Calculations on the Mg_Hf–La_Hf pair in ferroelectric orthorhombic hafnium(IV) oxide with HSE06 hybrid DFT (remark: the host may rearrange around Mg_Hf(0)) yield a complex binding energy (La_Hf⁻¹ + Mg_Hf⁰ -> (La_Hf-Mg_Hf)⁻¹, positive means attraction) of 1.03 eV.